DFT results

| Compound | Symmetry | System | Functional | Result | experiment |
|---|---|---|---|---|---|
| Sc3SbTe2 | R3m | spin-restricted | r2SCAN+rVV10 | E_f -1.29 eV per atom | - |
| ordered ScSe0.75S0.25 | P-3m1 | - | r2SCAN | cell volume per atom 19.6 Å³/atom | - |
| Ba3SnO5 | I4/mcm | - | GLLB-SC | theoretical GLLB-SC direct–fundamental gap difference 0.00 eV | - |
| Al4As2O9 | Pbam | - | G0W0 with spin-orbit coupling | theoretical energy band gap 6.46 eV | - |
| Ag24NbP7Se32 | Cm | - | r2SCANh | net magnetic moment μ 0.00 Bohr magnetons per atom | - |
| KGdSe4 | P4/nbm | - | r2SCAN | E_f -1.34 eV per atom | - |
| Fe2Ni9Cu | P4/mmm | - | r2SCAN | cell volume per atom 10.8 Å³/atom | - |
| Ni3Sb2Te2 | Cm | - | r2SCAN | net magnetic moment μ 0.00 Bohr magnetons per atom | - |
| orthorhombic FeSi2 | - | - | r2SCAN+rVV10 | calculated density 5.11 g/cm3; formation energy with respect to competing phases -103 meV per atom; cohesive energy 5.16 eV per atom | density = 4.75 g/cm³ (pycnometry) |
| CaCuSb | P63/mmc | - | HSE06 | theoretical energy band gap 0.29 eV | - |
| Y2Cu2Ag | Cmmm | (010) surface | r2SCAN | OH adsorption energy (r2SCAN) -2.13 eV; adsorption energy E_ads of Cl at the r2SCAN level -2.71 eV; E_ads(Cl) − E_ads(OH) (r²SCAN) -0.578 eV | - |
| MoSb2Se(001) slab | P2_1/c | - | r2SCAN+rVV10 | γ_surf 0.57 J/m2 | - |